First-principles data

PBEsol on HSE06 geometries predicts that interstitial Fe in β-silicon nitride (P6₃/m) (charge -2, spin 1, about Cs symmetry, nucleus: N with 3 Si at 1.75 to 1.79 Å, 2.45 Å from the atom with the most spin) has a ¹⁴N isotropic hyperfine coupling constant of 1.65 MHz, a dipolar hyperfine coupling T of ¹⁴N (A∥ = A_iso + 2T) of 0.53 MHz, a ¹⁴N nuclear quadrupole coupling constant of -1.49 MHz and a net spin within the atom's Voronoi cell of 0.006 electrons. r²SCAN on HSE06 geometries predicts that the complex formed by the Ga vacancy and a substitutional Al impurity at the Ga site in wurtzite gallium nitride (charge -1, spin 1, about C1 symmetry, nucleus: N with 3 Ga at 1.92 to 1.93 Å, with the most spin, mean of 2 alike) (remark: in a test radical the isotropic part was over 25% off the all-electron value) has a ¹⁴N isotropic hyperfine coupling constant of 29.8 MHz and a dipolar hyperfine coupling T of ¹⁴N (A∥ = A_iso + 2T) of 18.0 MHz. HSE predicts that the complex formed by interstitial H and the Al vacancy in w-aluminum nitride (charge 0, spin 1, about Cs symmetry, nucleus: N with 3 Al at 1.87 to 1.89 Å, with the most spin, mean of 2 alike) has a ¹⁴N isotropic hyperfine coupling constant of 14.1 MHz, a dipolar hyperfine coupling T of ¹⁴N (A∥ = A_iso + 2T) of 17.4 MHz, a ¹⁴N nuclear quadrupole coupling constant of 5.19 MHz, an EFG asymmetry (Vxx − Vyy)/Vzz of 0.03, a net spin within the atom's Voronoi cell of 0.763 electrons and a spin-up minus spin-down s occupation in the atom's PAW sphere of 0.020 electrons. r²SCAN on HSE06 geometries predicts that a vacancy of B in BN (F-43m) (charge 0, spin 3/2, about Td symmetry, nucleus: N with 3 B at 1.52 Å, with the most spin, mean of 4 alike) (remark: in a test radical the isotropic part was over 25% off the all-electron value) has a ¹⁴N isotropic hyperfine coupling constant of 21.9 MHz and a dipolar hyperfine coupling T of ¹⁴N (A∥ = A_iso + 2T) of 10.6 MHz. DD-PBE0 on HSE06 geometries predicts that the complex formed by a substitutional N impurity at the O site and a substitutional N impurity at the O site in bixbyite indium oxide (charge +1, spin 1/2, about C2 symmetry, nucleus: N with 1 N at 1.40 Å and 3 In at 2.22 to 2.30 Å, part of the defect and with the most spin, mean of 2 alike) has a ¹⁴N isotropic hyperfine coupling constant of 17.3 MHz, a dipolar hyperfine coupling T of ¹⁴N (A∥ = A_iso + 2T) of 22.8 MHz, a ¹⁴N nuclear quadrupole coupling constant of -3.96 MHz and a net spin within the atom's Voronoi cell of 0.440 electrons. PBEsol on HSE06 geometries gives interstitial N in ordered Hf₀.₅Zr₀.₅O₂ (Pc) (polar orthorhombic phase, Hf and Zr in alternate (001) planes, charge -2, spin 1/2, about C1 symmetry, nucleus: N with 1 O at 2.05 Å, 2 Zr at 2.11 to 2.27 Å and 2 Hf at 2.11 to 2.46 Å, part of the defect and with the most spin) (remark: this charge is never the stable one) a ¹⁴N isotropic hyperfine coupling constant of 15.8 MHz, a dipolar hyperfine coupling T of ¹⁴N (A∥ = A_iso + 2T) of 27.2 MHz, a ¹⁴N nuclear quadrupole coupling constant of 4.20 MHz and a net spin within the atom's Voronoi cell of 0.568 electrons. r²SCAN on HSE06 geometries predicts that N on O's site in Si2N2O (Cmc21) (charge +1, spin 1, about Cs symmetry, nucleus: N with 3 Si at 1.69 to 1.74 Å, 2.73 Å from the atom with the most spin, mean of 2 alike) (remark: HSE06, which gave the structure, may spread the hole too far; in a test radical the isotropic part was over 25% off the all-electron value) has a ¹⁴N isotropic hyperfine coupling constant of 4.83 MHz and a dipolar hyperfine coupling T of ¹⁴N (A∥ = A_iso + 2T) of 2.84 MHz. r²SCAN on HSE06 geometries gives interstitial N in cubic gallium arsenide (charge 0, spin 1/2, about C2v symmetry, nucleus: N with 1 As at 1.78 Å and 2 Ga at 1.91 to 1.92 Å, part of the defect, 1.78 Å from the atom with the most spin) (remark: in a test radical the isotropic part was over 25% off the all-electron value) a ¹⁴N isotropic hyperfine coupling constant of 7.21 MHz and a dipolar hyperfine coupling T of ¹⁴N (A∥ = A_iso + 2T) of 3.99 MHz.